First-principles data

Within DFT-r2SCAN, the Zr-Ag-Au compound ZrAgAu (space group #107) (remark: without LO-TO splitting) is found to have a top zone-centre optical mode of 192 cm-1.

Cd6HgSe3Te4 (space group #160) was studied in DFT-r2SCAN, where its average electron effective mass equals 0.06 m0.

Within r²SCAN+rVV10, hexagonal MoTe2 ([11-20] axis strained uniaxially by +1%) is found to have a lattice constant c of 14.18 Å, a density of 7.497 g/cc, a mean nearest-neighbour (NN) spacing of 2.721 Å, a shortest Mo–X distance (X in the first shell) of 2.721 Å, a distance from molybdenum to the furthest atom in its first coordination sphere of 2.729 Å and a mean transverse strain ε_trans of -0.225 %. In the lab, unstrained MoTe2 (2H (α), P63/mmc) shows a density of 7.8 g/cm³. In the lab, unstrained MoTe2 (2H, P63/mmc) shows a = 3.519, c = 13.964 Å (slightly Te-deficient, MoTe2-x with x 0.01 to 0.1).

the magnesium lead mercury sulfide Mg3Pb2HgS6 (space group #156) (lattice parameters set to Mg3Cd2HgS6 values) was studied in DFT-HSE06, where its lowest optical-branch frequency at the BZ center (negative for an imaginary mode) equals -38.69 cm-1.